Crystal  Space group  Method  Volume [Å³/atom]
ZrTe₅  Cm, no. 8  r2SCAN+rVV10  33
Fe₂Bi₂O₇  Fd3̄m, no. 227  r2SCAN+U  12
Ba(OH)₂·H₂O  Pmc2₁, no. 26  r2SCAN+rVV10  10
Al₂Ca₂O₅  Fmmm, no. 69  DFT-r2SCAN  11
Zr₃ScSb₂  I4mm, no. 107  DFT-r2SCAN  23
ordered CuGa₀.₅Al₀.₅SeS  C2, no. 5  DFT-r2SCAN  20
MgCaBaAs₂  Cmc2₁, no. 36  r2SCAN+rVV10  28
ordered CuBSe₁.₅S₀.₅  C2, no. 5  DFT-r2SCAN  16
CuLiO₂  C2/m, no. 12  DFT-r2SCAN  9
BeCdSe₂  Pna2₁, no. 33  DFT-r2SCAN  22
BiCaO₂Cl  P2₁/m, no. 11  DFT-r2SCAN  20
NbTi₃O₈  C2/m, no. 12  r2SCAN+U  11